Simulation summary

* Cd2Sn2AsSb3 in C2, monoclinic: DFT-PBEsol lowest zone-center optical phonon frequency (negative if imaginary) 32.28 cm^-1
* Ti3Cu2Ga3 in P-62m, hexagonal: SCAN N(E) within ~0.2 eV of EF 0.698 states/eV per atom
* VRh in Pmma, orthorhombic: DFT-r2SCAN D_calc 9.537 g/cm^3, mean distance to the closest neighbouring atom 2.615 Å, lattice parameter a 12.96 Å, lattice parameter b 2.718 Å, lattice constant c 4.563 Å, average nearest-neighbor distance at the 12-coordinate V site 2.667 Å
* In2Ga2Bi2AsSb in C2, monoclinic: DFT (LDA) (remark: doubtful: it includes the strain energy of another functional's geometry) ΔHf -0.04 eV/atom